1. Y3Al5O12 (Ia-3d), Br migration by the interstitial mechanism, garnet, charge +1: HSE06 energy barrier for three-dimensional migration 1.05 eV
2. Ag3PS4 (P-43n), migration of the silver interstitial, ion charge: 1, path: the easiest: HSE06 on a learned potential's paths diffusion energy barrier 0.13 eV
3. wurtzite AlN, migration of the chromium interstitial, q=+3, unpaired electrons: 3: HSE06 (remark: this method missed its lab check) activation energy for migration in the (0 0 1) plane 2.36 eV
4. bixbyite O3Sc2, nitrogen–vacancy pair moving on the oxygen sublattice, q=+1: HSE06 energy barrier for three-dimensional migration 1.49 eV, highest transition-state energy among solute hops 1.39 eV
5. zincblende BN, migration of the helium interstitial, q=0: RPA+ on HSE06's orbitals (remark: this method missed its lab check) migration barrier in all three dimensions 2.40 eV
6. TiO2 (P42/mnm), Y migration by the vacancy mechanism, rutile, on Ti's site, paired with a vacancy of Ti, charge -5: r2SCAN (remark: The guest and the vacancy have formal charges of one sign, so they may repel, and be kept together only by the definition) migration barrier along [0 0 1] 2.10 eV, highest transition-state energy among solute hops 1.44 eV, Em (3D, upper bound) 2.26 eV
7. rocksalt MgO, migration of the vanadium interstitial, q=+3, unpaired electrons: 2: r2SCAN (remark: In r2SCAN a form with the displaced host atom further from the guest, or the host further rearranged, lies up to 0.7 eV below the lowest compact form) energy barrier for three-dimensional migration 0.75 eV
8. orthorhombic F3Y, migration of the carbon interstitial, q=+4: HSE06 migration barrier along [0 1 0] 2.12 eV
9. zincblende SeZn, migration of the copper interstitial, q=+1: r2SCAN energy barrier for three-dimensional migration 0.29 eV
10. zincblende GaSb, migration of the calcium interstitial, q=+2: RPA+ on r²SCAN's orbitals migration barrier in all three dimensions 1.49 eV
11. zincblende AsGa, selenium–vacancy pair moving on the arsenic sublattice, q=-2: HSE06 (remark: this method missed its lab check) migration barrier in all three dimensions 3.08 eV
12. Al6Ba2O11 (Pnnm), migration of the oxygen vacancy, ion charge: -2, path: the easiest: r²SCAN on a learned potential's paths diffusion energy barrier 1.41 eV
13. zincblende InP, migration of the platinum interstitial, q=+1, unpaired electrons: 1: r2SCAN energy barrier for three-dimensional migration 0.98 eV
14. bcc Mo, zirconium–vacancy pair moving on the molybdenum sublattice: r2SCAN energy barrier for three-dimensional migration 1.54 eV, highest transition-state energy among solute hops 0.79 eV, Ea for diffusion 4.46 eV, single-vacancy formation energy 3.07 eV, dopant–vacancy binding energy (positive for a bound pair) 0.16 eV [measured: Mo (phase not stated): activation energy of diffusion = 449.6 kJ/mol (for Zr, 1923 to 2108 K, chemical diffusion, 0-10 at% Zr)]
15. BeO (P63mc), Fe migration by the interstitial mechanism, wurtzite, charge 0, unpaired electrons: 2: r2SCAN (0 0 1) in-plane migration barrier 0.56 eV, Em (3D, upper bound) 0.91 eV
16. monoclinic O2Zr, migration of the hafnium interstitial, q=+2: r2SCAN migration barrier along [1 0 0] 2.44 eV, upper bound on the migration barrier in the (0 1 0) plane 2.55 eV, Em (3D, upper bound) 2.85 eV
17. rutile O2Sn, migration of the fluorine interstitial, q=+1: RPA+ on r²SCAN's orbitals (remark: this method missed its lab check) migration barrier along [1 1 0] 1.72 eV
18. zircon-type HfO4Si, migration of the silver interstitial, q=+1: r2SCAN migration barrier along [0 0 1] 0.03 eV, Em (3D, upper bound) 2.70 eV
19. Al2Ca3P4 (C2/c), migration of the calcium vacancy, ion charge: 2, path: the easiest: r²SCAN on a learned potential's paths diffusion energy barrier 0.96 eV
20. YOF (R-3m), H migration by the interstitial mechanism, rhombohedral, charge -1: r2SCAN energy barrier for three-dimensional migration 1.30 eV
21. Al2O3, Cl migration by the interstitial mechanism, θ-phase, charge +1: RPA+ on r²SCAN's orbitals (remark: this method missed its lab check) migration barrier along [0 1 0] 0.32 eV
22. Si2N2O, H migration by the interstitial mechanism, orthorhombic, charge +1: RPA+ on r²SCAN's orbitals (remark: this method missed its lab check) migration barrier along [0 0 1] 1.75 eV
23. monoclinic HfO2, indium–vacancy pair moving on the hafnium sublattice, q=-5: HSE06 (remark: The guest and the vacancy have formal charges of one sign, so they may repel, and be kept together only by the definition) migration barrier along [0 0 1] 2.96 eV, highest transition-state energy among solute hops 1.02 eV
24. BAs, S migration by the vacancy mechanism, zinc-blende, on As's site, paired with a vacancy of As, charge 0: CCSD(T) embedded in RPA+ (remark: In r2SCAN the search met a form with two or more host atoms on other elements' sites, 4.0 eV under the path's top; The program warned of excitonic_instability at the lowest form or on the highest hop, so an electronic state may not be the lowest; At the highest saddle the closed shell isn't the lowest electronic state; HSE06's own value at that k-point differs by 0.63 eV from that with the cell's usual sampling, so the defect's levels disperse or its state differs; The program warned of gap_may_close; The region's orbitals weren't clearly set apart from the rest in both structures, so the two regions may not be alike; The program warned of embedding_orbital_count_uncertain and gap_may_close; this method missed its lab check) migration barrier in all three dimensions 6.11 eV